First-principles data

InGa3Al2As5N (Cm) by PBE → ΔE_f -0.25 eV/atom
CN₂Ta₃ (Ama2, No. 40) by PBE → ΔE_f -0.90 eV/atom